{"formula": "IrRhPt6", "sg": "P-6m2", "case": "-3.6% biaxial strain in the (0001) plane", "xc": "rev-vdW-DF2", "calculated energy band gap [eV]": 0.00}
{"formula": "tetragonal Fe2CoNi", "sg": "P4/mmm, #123", "xc": "rSCAN", "electronic DOS in a window of about ±0.2 eV centered on the Fermi energy [states/eV per atom]": 0.990, "spin polarisation of the electronic states near the Fermi level [%]": -72.51, "maximum local spin moment [μB]": 3.040}
{"formula": "monoclinic ordered Hf0.5Zr0.5Cl4", "sg": "P2, #3", "xc": "PET-MAD-S 1.6+D3(BJ) (machine-learned potential)", "heat of formation [eV atom⁻¹]": -2.16}
{"formula": "orthorhombic Fe2CoPt3Ni2", "sg": "Pmm2, #25", "case": "+1.5% biaxial strain in the (001) plane", "xc": "GGA-PBEsol", "remark": "doubtful", "net magnetic moment μ [μB per atom]": 1.27}